Calculated properties

## BaIrIn5 [P4/mmm]
DFT-r2SCAN results
volume-specific absorption cross-section σ_abs/V of a small sphere in H₂O (400–700 nm): 19 μm²/μm³
volume-specific absorption cross-section σ_abs/V of a small sphere in H₂O (700–1350 nm): 4.3 μm²/μm³

## Y3Zn4Al7 [C2/m]
DFT-r2SCAN results
volume-specific absorption cross-section σ_abs/V of a small sphere in H₂O (400–700 nm): 11 μm²/μm³
volume-specific absorption cross-section σ_abs/V of a small sphere in H₂O (700–1350 nm): 4.9 μm²/μm³

## ZrCu3 [Pmmn]
DFT-r2SCAN results
volume-specific absorption cross-section σ_abs/V of a small sphere in H₂O (400–700 nm): 16 μm²/μm³
volume-specific absorption cross-section σ_abs/V of a small sphere in H₂O (700–1350 nm): 5.6 μm²/μm³

## ScIrPtZn [Pmmm]
DFT-r2SCAN results
volume-specific absorption cross-section σ_abs/V of a small sphere in H₂O (400–700 nm): 12 μm²/μm³
volume-specific absorption cross-section σ_abs/V of a small sphere in H₂O (700–1350 nm): 3.1 μm²/μm³

## La3Ir3Si7 [Amm2]
DFT-r2SCAN results
volume-specific absorption cross-section σ_abs/V of a small sphere in H₂O (400–700 nm): 17 μm²/μm³
volume-specific absorption cross-section σ_abs/V of a small sphere in H₂O (700–1350 nm): 5.2 μm²/μm³

## RhZn2Ge [P63/mmc]
DFT-r2SCAN results
volume-specific absorption cross-section σ_abs/V of a small sphere in H₂O (400–700 nm): 13 μm²/μm³
volume-specific absorption cross-section σ_abs/V of a small sphere in H₂O (700–1350 nm): 5.2 μm²/μm³

## NbAu [P4/mmm]
DFT-r2SCAN results
volume-specific absorption cross-section σ_abs/V of a small sphere in H₂O (400–700 nm): 16 μm²/μm³
volume-specific absorption cross-section σ_abs/V of a small sphere in H₂O (700–1350 nm): 5.0 μm²/μm³

## Ba2Mg4In3Al [P-4m2]
DFT-r2SCAN results
volume-specific absorption cross-section σ_abs/V of a small sphere in H₂O (400–700 nm): 17 μm²/μm³
volume-specific absorption cross-section σ_abs/V of a small sphere in H₂O (700–1350 nm): 8.6 μm²/μm³

## Sc2NiPt [Fm-3m]
DFT-r2SCAN results
volume-specific absorption cross-section σ_abs/V of a small sphere in H₂O (400–700 nm): 24 μm²/μm³
volume-specific absorption cross-section σ_abs/V of a small sphere in H₂O (700–1350 nm): 8.0 μm²/μm³

## Hf2PN [P63/mmc]
DFT-r2SCAN results
volume-specific absorption cross-section σ_abs/V of a small sphere in H₂O (400–700 nm): 14 μm²/μm³
volume-specific absorption cross-section σ_abs/V of a small sphere in H₂O (700–1350 nm): 4.7 μm²/μm³

## La6Sn2CO [Fm-3m]
DFT-r2SCAN results
volume-specific absorption cross-section σ_abs/V of a small sphere in H₂O (400–700 nm): 16 μm²/μm³
volume-specific absorption cross-section σ_abs/V of a small sphere in H₂O (700–1350 nm): 9.5 μm²/μm³

## HfZrNi2 [Amm2]
DFT-r2SCAN results
volume-specific absorption cross-section σ_abs/V of a small sphere in H₂O (400–700 nm): 14 μm²/μm³
volume-specific absorption cross-section σ_abs/V of a small sphere in H₂O (700–1350 nm): 5.0 μm²/μm³

## Y4ZrN5 [I4/m]
DFT-r2SCAN results
volume-specific absorption cross-section σ_abs/V of a small sphere in H₂O (400–700 nm): 4.8 μm²/μm³
volume-specific absorption cross-section σ_abs/V of a small sphere in H₂O (700–1350 nm): 28 μm²/μm³

## ScRuSb [Pnma]
DFT-r2SCAN results
volume-specific absorption cross-section σ_abs/V of a small sphere in H₂O (400–700 nm): 12 μm²/μm³
volume-specific absorption cross-section σ_abs/V of a small sphere in H₂O (700–1350 nm): 4.3 μm²/μm³

## MnCo2 [P-3m1]
DFT-r2SCAN results
volume-specific absorption cross-section σ_abs/V of a small sphere in H₂O (400–700 nm): 16 μm²/μm³
volume-specific absorption cross-section σ_abs/V of a small sphere in H₂O (700–1350 nm): 5.3 μm²/μm³

## SrPd7Bi2P2 [C2/m]
DFT-r2SCAN results
volume-specific absorption cross-section σ_abs/V of a small sphere in H₂O (400–700 nm): 19 μm²/μm³
volume-specific absorption cross-section σ_abs/V of a small sphere in H₂O (700–1350 nm): 6.7 μm²/μm³